Fe4Pd3 (space group I4/mmm) was studied in EAM (force field), where its bulk modulus K equals 154 GPa. Within SevenNet-0 (machine-learned potential), YSiO (space group R-3m) is found to have a bulk modulus K of 96 GPa. Within PBEsol, spinel-type lithium molybdate is found to have a bulk modulus K of 72 GPa. IrKSe<sub>2</sub> (space group P-3m1, trigonal) was studied in HSE06, where its bulk modulus K equals 65 GPa. Within rev-vdW-DF2, molybdenum oxytetrachloride (space group I4, tetragonal) is found to have a bulk modulus K of 15 GPa. Within PET-OMat-S (machine-learned potential), CoMn<sub>4</sub>Nb<sub>5</sub> (space group P4/mmm, tetragonal) is found to have a bulk modulus K of 197 GPa. Within MACE-MPA-0 (machine-learned potential), CoCuK<sub>2</sub>H<sub>6</sub> (space group P-3m1, trigonal) is found to have a bulk modulus K of 32 GPa. Within r²SCAN, Fe<sub>4</sub>LaCaSi<sub>4</sub> (space group P4/mmm, tetragonal) is found to have a bulk modulus K of 109 GPa. Within HSE06, AlNi<sub>2</sub>Mg (space group P6<sub>3</sub>/mmc, hexagonal) is found to have a bulk modulus K of 101 GPa. calcium chloride (space group Pnma, orthorhombic) was studied in r²SCAN, where its bulk modulus K equals 14 GPa. W<sub>3</sub>V<sub>5</sub> (space group P4/mmm, tetragonal) was studied in SevenNet-l3i5 (machine-learned potential), where its bulk modulus K equals 236 GPa. Cd3Y3RhCuZn (space group P-62c) was studied in MACE-MPA-0 (machine-learned potential), where its bulk modulus K equals 71 GPa. Zn<sub>3</sub>Ga<sub>2</sub>RuLu<sub>3</sub> (space group P-62m, hexagonal) (at the lattice parameters of Sc<sub>3</sub>RuGa<sub>2</sub>Zn<sub>3</sub>) was studied in PBEsol, where its bulk modulus K equals 125 GPa. barium lutetium tantalate (space group P4/mmm, tetragonal) was studied in MACE-MPA-0 (machine-learned potential), where its bulk modulus K equals 138 GPa. Within MACE-MPA-0+D3(BJ) (machine-learned potential), LaSeH (space group P-6m2, hexagonal) is found to have a bulk modulus K of 82 GPa. AlGaHgSe<sub>3</sub>Te (space group P1, triclinic) was studied in SevenNet-l3i5 (machine-learned potential), where its bulk modulus K equals 28 GPa. Co<sub>2</sub>MnTi (space group P4/mmm, tetragonal) was studied in MACE-MPA-0 (machine-learned potential), where its bulk modulus K equals 179 GPa. Cr2PdB2 (space group Immm) was studied in MACE-MPA-0 (machine-learned potential) (remark: not the ground state; doubtful: the cell is unstable against strain in DFT), where its bulk modulus K equals 223 GPa. CoRhMnGe (space group F-43m, cubic) was studied in MACE-MPA-0 (machine-learned potential), where its bulk modulus K equals 204 GPa. Within MACE-MPA-0 (machine-learned potential), Pt<sub>2</sub>RhFe<sub>3</sub> (space group P3m1, trigonal) is found to have a bulk modulus K of 173 GPa. Within MACE-MPA-0 (machine-learned potential), Al<sub>6</sub>CuPtIr (space group P4mm, tetragonal) is found to have a bulk modulus K of 125 GPa. Within PBEsol, Co₄EuP₃ (space group P4/mmm) is found to have a bulk modulus K of 132 GPa. RuPd2NiSi4 (space group Pm) was studied in SevenNet-l3i5 (machine-learned potential), where its bulk modulus K equals 168 GPa. magnesium antimonate (space group P-31m, trigonal) was studied in r²SCAN, where its bulk modulus K equals 132 GPa.